Calculated properties

Calculations on Ag1 Cu1 O1 Te1 in P4/nmm, tetragonal with DFT-PBEsol yield a volume of 18.5 Å³/atom.
Calculations on Au1 Ba2 Cu1 in Amm2, orthorhombic with DFT-r2SCAN yield a volume of 33.2 Å³/atom.
With SevenNet-l3i5 (machine-learned potential), we obtain for C8 Si4 Ta3 Zr1 in P1, triclinic a volume of 12.3 Å³/atom.
With DFT-PBEsol, we obtain for Ag2 Co1 Sc3 in Cmmm, orthorhombic a volume of 17.7 Å³/atom.